PBE+D3(BJ) predicts that SnPt3SSe7 (space group P3m1) (+1.6% equibiaxial strain in (0001)) has a cell volume per atom of 21 A^3/atom.

DFT-r2SCAN gives BaCaHf2O6 (space group Amm2) a cell volume per atom of 14 A^3/atom.